a-TiO$_2$ with an OH site density of 4.1 sites/nm², reaction O-H* + hexyne → O-(hexyne·H)* (hexyne = 3-hexyne), lateral cell area 1.46 nm², under 10 Pa of gas; transition-state theory on rev-vdW-DF2//r2SCAN+rVV10 (remark: this method missed its lab check on sticking probabilities; one patch of a glass that a learned potential made; the saddle may be that of another motion); E$_a$(from adsorbed state, 250 °C) in the Arrhenius rate law 0.87 eV; log10 of the rate constant from the adsorbed state in s⁻¹ at 250 °C 3.2; log10 of the back-reaction rate constant in s⁻¹ at 250 °C 2.7; log10 of the forward rate per site in s⁻¹ at 250 °C, ignoring the reverse reaction -2.4
bare W(110) slab, reaction Hf(NMe2)4 → C8H23HfN4* + H* (by C-H scission; Hf(NMe2)4 = tetrakis(dimethylamido)hafnium) at a full inhibitor layer of 1,3-diisopropylimidazol-2-ylidene (bound by IiPr → C9H15N2* + ½ H2; 1.3 per nm²), less one molecule per cell,, lateral cell area 1.48 nm², under 10 Pa of gas; transition-state theory on rev-vdW-DF2//r2SCAN+rVV10 (remark: not checked against measurements; an unconfirmed saddle; its electronic state is in doubt; with estimated vibrations); E$_a$(from adsorbed state, 250 °C) in the Arrhenius rate law 0.33 eV; log10 of the rate constant from the adsorbed state in s⁻¹ at 250 °C 9.9; log10 of the back-reaction rate constant in s⁻¹ at 250 °C 2.2; log10 of the reactive sticking probability at 250 °C 0.0
β-Si$_3$N$_4$(0001) surface terminated with 6.0 OH nm⁻² and 6.0 NH nm⁻², reaction O-H* + MoCp2H2 → O-MoH(C5H5)2* + H2 (MoCp2H2 = bis(cyclopentadienyl)dihydridomolybdenum), lateral cell area 1.50 nm², under 10 Pa of gas; transition-state theory on r2SCAN+rVV10 (remark: this method missed its lab check on sticking probabilities; the slab has a lower form; with estimated vibrations); E$_a$(from adsorbed state, 250 °C) in the Arrhenius rate law 1.65 eV; log10 of the first-order pre-exponential factor for reaction of the adsorbed species in s⁻¹ at 250 °C 13.2; log10 of the rate constant from the adsorbed state in s⁻¹ at 250 °C -2.7; log10 of the back-reaction rate constant in s⁻¹ at 250 °C -1.0; log10 of the reactive sticking probability at 250 °C -12.9
a-Al$_2$O$_3$ with an OH site density of 7.2 sites/nm², reaction Ru(tmm)(CO)3 → Ru(tmm)(CO)2* + CO (Ru(tmm)(CO)3 = tricarbonyl(trimethylenemethane)ruthenium) at a full inhibitor layer of (dimethylamino)trimethylsilane (bound by SiMe3(NMe2) + H* → SiC3H9* + C2H7N; 2.7 per nm²), less one molecule per cell,, lateral cell area 1.11 nm², under 10 Pa of gas; transition-state theory on ωB97M-V//r2SCAN+rVV10 (remark: not checked against measurements; one patch of a glass that a learned potential made; the slab has a lower form; with estimated vibrations); E$_a$(from adsorbed state, 250 °C) in the Arrhenius rate law 1.48 eV; log10 of the rate constant from the adsorbed state in s⁻¹ at 250 °C -1.2; log10 of the back-reaction rate constant in s⁻¹ at 250 °C 10.8; log10 of the reactive sticking probability at 250 °C -11.7
bare (100) face of TiN, reaction HfCp2Cl2 → Hf(C5H5)Cl2* + C5H5* (HfCp2Cl2 = dichlorobis(cyclopentadienyl)hafnium), lateral cell area 1.16 nm², under 10 Pa of gas; transition-state theory on r2SCAN+rVV10 (remark: this method missed its lab check on sticking probabilities; the path was followed in a higher electronic state); E$_a$(from adsorbed state, 250 °C) in the Arrhenius rate law 1.20 eV; log10 of the first-order pre-exponential factor for reaction of the adsorbed species in s⁻¹ at 250 °C 12.6; log10 of the rate constant from the adsorbed state in s⁻¹ at 250 °C 1.1; log10 of the back-reaction rate constant in s⁻¹ at 250 °C -8.0; log10 of the reactive sticking probability at 250 °C -4.3
bare Cu(111) slab, reaction [C6H6N]* + HfCpCl3 → Cl* + [C6H6N]Hf(C5H5)Cl2 (HfCpCl3 = trichloro(cyclopentadienyl)hafnium) at a full inhibitor layer of aniline (bound by aniline → C6H6N* + ½ H2; 5.4 per nm²), lateral cell area 1.48 nm², under 10 Pa of gas; transition-state theory on optB88-vdW//r2SCAN+rVV10 (remark: not checked against measurements; a surface atom is drawn up, over an unknown barrier; an inhibitor lifts off the surface, over an unknown barrier; from a constrained structure, not a true saddle; includes a rearrangement of the surface; the top may be a constrained point on the way into the layer; the true top may be higher; with estimated vibrations); E$_a$(from adsorbed state, 250 °C) in the Arrhenius rate law 1.34 eV; log10 of the rate constant from the adsorbed state in s⁻¹ at 250 °C -0.2; log10 of the reactive sticking probability at 250 °C -13.7
bare Mo(110), reaction Hf(OtBu)4 → Hf(OtBu)3* + OtBu* (Hf(OtBu)4 = tetrakis(tert-butoxo)hafnium), 1.54 nm² cell, gas at 10 Pa; transition-state theory on r2SCAN+rVV10 (remark: this method missed its lab check on sticking probabilities); E$_a$(from adsorbed state, 250 °C) in the Arrhenius rate law 0.44 eV; log10 of the first-order pre-exponential factor for reaction of the adsorbed species in s⁻¹ at 250 °C 13.6; log10 of the rate constant from the adsorbed state in s⁻¹ at 250 °C 9.3; log10 of the back-reaction rate constant in s⁻¹ at 250 °C 2.3; log10 of the reactive sticking probability at 250 °C 0.0
4H-SiC(0001), with one H on each top Si atom, reaction Si-H* + Hf(NMe2)4 → Si-Hf(NMe2)3* + HNMe2 (Hf(NMe2)4 = tetrakis(dimethylamido)hafnium), 0.98 nm² cell, gas at 10 Pa; transition-state theory on r2SCAN+rVV10 (remark: this method missed its lab check on sticking probabilities; from a constrained structure, not a true saddle; on the hexagonally stacked one of this polytype's two terraces; with estimated vibrations); E$_a$(from adsorbed state, 250 °C) in the Arrhenius rate law 0.94 eV; log10 of the first-order pre-exponential factor for reaction of the adsorbed species in s⁻¹ at 250 °C 9.9; log10 of the rate constant from the adsorbed state in s⁻¹ at 250 °C 0.9; log10 of the reactive sticking probability at 250 °C -13.6
methylated amorphous SiO2 (a model of SiOCH), with 2.8 Si-CH3 and 1.4 OH per nm², reaction O-H* + Hf(NMe2)4 → O-Hf(NMe2)3* + HNMe2 (Hf(NMe2)4 = tetrakis(dimethylamido)hafnium) at a full inhibitor layer of bis(dimethylamino)dimethylsilane (bound by SiMe2(NMe2)2 + H* → SiC4H12N* + C2H7N; 0.7 per nm²), 1.45 nm² cell, gas at 10 Pa; transition-state theory on HSE06-D3(BJ)//r2SCAN+rVV10 (remark: not checked against measurements; from a constrained structure, not a true saddle; one patch of a glass that a learned potential made; the slab may have a lower form; the top may be a constrained point on the way into the layer; with estimated vibrations); E$_a$(from adsorbed state, 250 °C) in the Arrhenius rate law 0.58 eV; log10 of the rate constant from the adsorbed state in s⁻¹ at 250 °C 4.3; log10 of the back-reaction rate constant in s⁻¹ at 250 °C -0.7; log10 of the reactive sticking probability at 250 °C -6.9
a-HfO$_2$ with an OH site density of 6.7 sites/nm², reaction C4H4N* + H2O → pyrrole + OH* at a full inhibitor layer of pyrrole (bound by pyrrole + OH* → C4H4N* + H2O; 3.3 per nm²), lateral cell area 1.19 nm², under 10 Pa of gas; transition-state theory on HSE06-D3(BJ)//r2SCAN+rVV10 (remark: r2SCAN+rVV10 missed its lab check on layers' densities and losses; a higher saddle may lie on the way; one patch of a glass that a learned potential made); E$_a$(from adsorbed state, 250 °C) in the Arrhenius rate law 0.49 eV; log10 of the rate constant from the adsorbed state in s⁻¹ at 250 °C 7.3; log10 of the back-reaction rate constant in s⁻¹ at 250 °C 4.5; log10 of the reactive sticking probability at 250 °C -0.7
bare Ru(0001) slab, reaction Ta(NtBu)(NMe2)3 → C10H26N4Ta* + H* (by C-H scission; Ta(NtBu)(NMe2)3 = (tert-butylimido)tris(dimethylamido)tantalum) at a full inhibitor layer of aniline (bound by aniline → C6H6N* + ½ H2; 1.9 per nm²), lateral cell area 1.57 nm², under 10 Pa of gas; transition-state theory on optB88-vdW//r2SCAN+rVV10 (remark: not checked against measurements; with estimated vibrations); E$_a$(from adsorbed state, 250 °C) in the Arrhenius rate law 0.63 eV; log10 of the rate constant from the adsorbed state in s⁻¹ at 250 °C 2.8; log10 of the back-reaction rate constant in s⁻¹ at 250 °C 7.7; log10 of the reactive sticking probability at 250 °C -5.9
a-Ta$_2$O$_5$ with an OH site density of 4.7 sites/nm², reaction O-H* + Mo(cht)(CO)3 → O-Mo(CO)3(cht·H)* (Mo(cht)(CO)3 = tricarbonyl(cycloheptatriene)molybdenum), lateral cell area 1.27 nm², under 10 Pa of gas; transition-state theory on r2SCAN+rVV10 (remark: this method missed its lab check on sticking probabilities; one patch of a glass that a learned potential made; the saddle may be that of another motion; the slab has a lower form; with estimated vibrations); E$_a$(from adsorbed state, 250 °C) in the Arrhenius rate law 1.19 eV; log10 of the first-order pre-exponential factor for reaction of the adsorbed species in s⁻¹ at 250 °C 12.8; log10 of the rate constant from the adsorbed state in s⁻¹ at 250 °C 1.4; log10 of the back-reaction rate constant in s⁻¹ at 250 °C 5.8; log10 of the forward rate per site in s⁻¹ at 250 °C, ignoring the reverse reaction -0.7